DFT results

Experiment gives Tl2SnS3 (monoclinic, C2/m) a band gap of 1.44 eV. At the r2SCAN+rVV10 level, orthorhombic Tl$_{2}$SnS$_{3}$ (Pnma) shows a calculated energy gap of 1.2 eV.

At the DFT-r2SCAN level, tetragonal ScNi$_{4}$Be$_{8}$ (I4/mmm) shows a mean atomic volume of 10 Å^3/atom.

At the DFT-r2SCAN level, monoclinic VAu$_{2}$N (C2/m) shows a mean atomic volume of 14 Å^3/atom.

At the r2SCAN+rVV10 level, trigonal CoTiW$_{2}$S$_{6}$ (P312) shows a ρ$_{calc}$ of 6.39 g/cm^3, a decomposition energy ΔE$_{d}$ (compound minus competing phases) of 74 meV atom⁻¹, an E$_{coh}$ per atom of 5.47 eV atom⁻¹ and a DOS at E$_{F}$ of 0.14 per eV per atom.

According to DFT-r2SCAN, Ni2C (R-3m) has a ρ$_{calc}$ of 7.93 g/cm^3, a decomposition energy ΔE$_{d}$ (compound minus competing phases) of 151 meV atom⁻¹, an E$_{coh}$ per atom of 5.49 eV atom⁻¹ and a DOS at E$_{F}$ of 0.77 per eV per atom.

At the r2SCAN+rVV10 level, monoclinic ruthenium tetraoxide (C2/c) (treated as non-magnetic) shows a calculated energy gap of 2.6 eV.

At the DFT-r2SCAN level, cubic Ti$_{2}$Co$_{3}$CuIn$_{2}$ (Pn-3m) shows a bulk elastic modulus of 142 GPa.

According to r2SCAN+rVV10, hexagonal Mo$_{5}$N$_{6}$ (P6$_{3}$22) has a magnetic moment per atom of 0.0 μB per atom.

At the DFT-r2SCAN level, the (011) surface of triclinic K$_{4}$PbO$_{3}$(O$_{2}$) (P-1) shows a specific surface energy of 0.4 J/m^2.

According to r2SCAN+rVV10, trigonal palladium(IV) oxide (P-3m1) has a mean atomic volume of 11 Å^3/atom.

At the DFT-r2SCAN level, rhombohedral Ca$_{2}$CuSnGeAs (R3m) shows a ρ$_{calc}$ of 4.88 g/cm^3, a decomposition energy ΔE$_{d}$ (compound minus competing phases) of -2 meV atom⁻¹, an E$_{coh}$ per atom of 3.77 eV atom⁻¹ and a DOS at E$_{F}$ of 0.02 per eV per atom.

At the r2SCAN+rVV10 level, orthorhombic LiBiS$_{2}$ (Pnma) shows an E$_{f}$ of -0.8 eV atom⁻¹.